{"compound": "Nb2Ta2CN2", "space_group": "Imm2", "method": "DFT (r2SCAN)", "density of states within about 0.2 eV of the Fermi energy [states/eV per atom]": 0.420}